Simulation summary

r2SCAN gives CuGa<sub>6</sub> (space group Cmcm, orthorhombic) a shortest Cu–Ga distance of 2.53 Å.

r2SCAN gives F<sub>4</sub>GeTl<sub>2</sub> (space group Fmm2, orthorhombic) a shortest Ge–F distance of 1.84 Å and a shortest Tl–F distance of 2.69 Å.

r2SCAN predicts that FeIrSc<sub>4</sub> (space group C2/c, monoclinic) has a shortest Sc–Fe distance of 2.64 Å and a shortest Sc–Ir distance of 2.69 Å.

r2SCAN predicts that La<sub>4</sub>Pt<sub>7</sub> (space group C222, orthorhombic) has a d<sub>NN</sub>(Pt–Pt) of 2.74 Å and a shortest La–Pt distance of 2.90 Å.

r2SCAN predicts that IrNiRh<sub>4</sub> (space group Cmc2<sub>1</sub>, orthorhombic) has a shortest Ni–Rh distance of 2.61 Å, a d<sub>NN</sub>(Rh–Rh) of 2.62 Å and a shortest Rh–Ir distance of 2.64 Å.

r2SCAN gives Al<sub>3</sub>Ba<sub>2</sub>Pd (space group P6<sub>3</sub>/mmc, hexagonal) a d<sub>NN</sub>(Al–Al) of 2.67 Å, a shortest Pd–Al distance of 2.72 Å and a shortest Ba–Al distance of 3.39 Å.

r2SCAN predicts that Al<sub>2</sub>HfPd<sub>9</sub> (space group P4/mmm, tetragonal) has a shortest Pd–Al distance of 2.69 Å, a d<sub>NN</sub>(Pd–Pd) of 2.73 Å and a shortest Hf–Pd distance of 2.78 Å.

r²SCAN+U gives Rb<sub>2</sub>Ni(SO<sub>4</sub>)<sub>2</sub>·6H<sub>2</sub>O (space group P2<sub>1</sub>/c, monoclinic) a shortest H–O distance of 0.98 Å, a shortest S–O distance of 1.48 Å, a shortest Ni–O distance of 2.03 Å and a shortest Rb–O distance of 2.86 Å.

r2SCAN predicts that HgPtO2 (space group R-3m) has a shortest Pt–O distance of 2.05 Å and a shortest Hg–O distance of 2.89 Å.

r2SCAN predicts that AlPd<sub>6</sub>Sc (space group P4/mmm, tetragonal) has a shortest Pd–Al distance of 2.72 Å, a d<sub>NN</sub>(Pd–Pd) of 2.72 Å and a shortest Sc–Pd distance of 2.78 Å.

r2SCAN gives CrSSb (space group P2<sub>1</sub>3, cubic) a shortest Cr–S distance of 2.49 Å and a shortest Sb–S distance of 2.51 Å.

r2SCAN gives BaMgSi<sub>2</sub>Zn (space group I-4m2, tetragonal) a d<sub>NN</sub>(Si–Si) of 2.44 Å, a shortest Mg–Si distance of 2.69 Å, a shortest Zn–Si distance of 2.69 Å and a shortest Ba–Si distance of 3.45 Å.